PH3 adsorbed on the bare (111) facet of Ir, molecular adsorption, coverage 0.98 nm⁻² | rev-vdW-DF2 (remark: at best metastable, as a reacted form is lower in r2SCAN+rVV10) | shortest bond from adsorbate P to surface Ir 2.25 Å
GaAs (F-43m, No. 216), Zn interstitial at the As-core 30° Shockley partial dislocation, Burgers vector 1/6⟨112⟩, line along ⟨110⟩, glide plane (111), core structure: glide set, with its core atoms paired along the line, one defect per 16.0 Å of line | HSE06 on r2SCAN geometries (remark: the same calculation in r2SCAN missed its lab check in Si) | binding energy to the dislocation (positive if they attract, Fermi level at mid-gap, charge 0 at the core and +2 in the bulk) 2.07 eV | binding energy to the dislocation (positive if they attract, charge 0) 2.27 eV
β1-ZnNi | RPBE + Boltzmann transport with electron-phonon scattering (remark: the same calculation in r2SCAN missed its lab check on Hall coefficients for a constant mean free path; so anisotropic that a polycrystal's value can lie far from the mean) | ordinary weak-field Hall coefficient at 295 K (negative if electron-like) (field along a) -0.394 ×10⁻¹⁰ m³/C | ordinary weak-field Hall coefficient at 295 K (negative if electron-like) (field along c) 1.16 ×10⁻¹⁰ m³/C | ordinary weak-field Hall coefficient at 295 K (negative if electron-like) (averaged over directions) 0.122 ×10⁻¹⁰ m³/C | phonon-limited Hall mobility at 295 K (from the means over directions) 2.9 cm²/(V s)
the aqueous cleavage of the In-N bond of [In(OH)3-NH2]⁻ (a cluster model of InN in an alkali) by HF with H3O⁺, 3 further explicit waters, etchant at 1 mol/L, its parts already together, a path on which the metal first binds the new group | PBE0-D3(BJ)/SMD//B3LYP-D4 (remark: this method missed its lab check; the metal has fewer neighbors than in many solids, so may react far more easily than its film; the metal may hold too few waters; ωB97M-V's barriers on metals are below measured ones) | Gibbs energy barrier at 25 °C (largest rise from the reactants or any minimum reached first) 45.4 kJ/mol | log10 of the Eyring rate per bond in s⁻¹ (25 °C, 1 mol/L of preassociated etchant) 4.8
second transition state in the aqueous oxidation of the In-N bond of In(OH)2(H2O)-NH2 (a cluster model of InN) by H2O2, 3 further explicit waters, etchant at 1 mol/L, multistep oxidation; at this point: In-O forms, N-O forms, In-N breaks and O-O breaks | B3LYP-D4/C-PCM | In-N distance (bond to the leaving group) 3.359 Å | magnitude of the imaginary frequency 443 cm-1 | In-O distance (forming bond) 2.324 Å | angle between the forming bond and the bond to the leaving group 84 degrees
interstitial C at the asymmetric 64° grain boundary (8 -9 1 12)/(3 2 -5 -18) in hcp Ru, site ranked 3 of 106 from the most stable by a learned potential, 0.8 solute atoms per nm² | PBEsol + Landauer transport (remark: the same calculation in r2SCAN missed its lab check on pure metals' clean boundaries) | specific resistance added to the clean boundary's -0.010 fΩ m² | specific resistance 0.682 fΩ m² | mean electron reflection probability (incident from the (8 -9 1 12) grain) 53.0 % | mean electron reflection probability (incident from the (3 2 -5 -18) grain) 54.9 % | Landauer conductance per area 0.7909 ×10¹⁵ S/m²
amorphous SiO2 surface bearing 4.1 OH groups per nm², reaction O-H* + (O)2Sn(NMe2)2* → (O)3Sn(NMe2)* + HNMe2 (later ligand exchange; following O-H* + Sn(NMe2)4 → O-Sn(NMe2)3* + HNMe2 and then O-H* + O-Sn(NMe2)3* → (O)2Sn(NMe2)2* + HNMe2; the grafted Sn is bonded to two O of the surface), cell cross-section 1.45 nm² parallel to the surface | rev-vdW-DF2//r2SCAN+rVV10 (remark: not checked against measurements; may be largely strain; one patch of a glass that a learned potential made) | reaction energy (to the separated products) 0.60 eV | reaction energy (to the adsorbed products, before desorption) -0.71 eV | desorption energy of the gaseous product 1.32 eV
IrCl(CO)3* + H* -> Ir(CO)3* + HCl* on Al/Ir-terminated IrAl (110) | optB88-vdW//rev-vdW-DF2 (remark: this method puts whole depositions too far uphill) | reaction energy (each species adsorbed separately) 0.71 eV
Cu_Al in RuAl(110) (Al/Ru-terminated, site depth 2.1 Å) | rev-vdW-DF2 | height of Cu above the clean surface's top atoms -2.11 Å | displacement of Cu from the lattice site 0.01 Å | distance from Cu to the nearest Ru 2.56 Å | distance from Cu to the nearest Al 2.96 Å | Bader charge of Cu 0.05 e | largest displacement of a host atom 0.06 Å
gas-phase dissociative ionization e⁻ + SiHMe2Cl → SiMe2Cl + H⁺ + 2 e⁻ | PBE0-D3(BJ)//ωB97X-D3(BJ) (remark: not checked against measurements) | thermochemical threshold energy at 0 K 17.39 eV
β-MoSi2 (P6_222, No. 180), chlorine-for-silicon substitution, Δμ_i = 0 for all elements, relative to the elemental phases | r2SCAN with HSE06 band edges (remark: an unsure finite-size correction; not checked against measurements) | formation energy with Fermi level in mid gap 4.36 eV | most stable charge with Fermi level in mid gap -1 e
CoCl2* + H* -> CoCl* + HCl* on Co/Si-terminated CoSi (100) | optB88-vdW//rev-vdW-DF2 (remark: the same calculation in rev-vdW-DF2 missed its lab check) | activation barrier from the separately adsorbed reactants 1.62 eV
fully H-covered Si(111) surface (one terminal H per first-layer Si), band of the wag of CH2 bonded to C and N (3 modes per cell) at the reacting site after the step Si-H* + Hf(NEtMe)4 → Si-Hf(NEtMe)3* + HNEtMe, cell covering 1.2 square nanometres | r2SCAN+rVV10 (remark: not checked against measurements; this method's intensities are noisy on Si and Ge, and weak ones by twofold or more; the product may have lower forms) | infrared intensity (per cell, field normal to the surface) 2.9 km/mol
180° domain wall on (11-20) in wurtzite-type ZnO containing an O vacancy, armchair inversion domain boundary, defect charge state +2, one defect per 116 Å² of wall area, wall kept planar as it moves | r2SCAN+rVV10 (remark: not checked against measurements; uncorrected for its images' field, which can attract the wall) | barrier for the wall to step through the defect (easier direction) 0.687 eV | barrier for the wall to step through the defect (harder direction) 0.687 eV | highest overall climb for the wall to pass the defect (easier direction) 1.174 eV | highest overall climb for the wall to pass the defect (harder direction) 1.175 eV
H_i in a-In-Zn-O (In:Zn = 1:5), mean value for oxygen sites that each bond to 4 zinc atoms | DFT-r2SCAN (remark: a learned potential made the glass; not checked against measurements) | energy relative to the average O site (charge +1) -0.03 eV
Rh3La7 (P6_3mc, No. 186), at the r2SCAN equilibrium geometry | DFT-r2SCAN | ballistic conductance per area (across the (0001) plane) 0.299 ×10¹⁵ S/m² | ballistic conductance per area (across the (10-10) plane) 0.234 ×10¹⁵ S/m² | ballistic conductance per area (across the (11-20) plane) 0.236 ×10¹⁵ S/m² | ballistic conductance per area (across the (10-11) plane) 0.285 ×10¹⁵ S/m²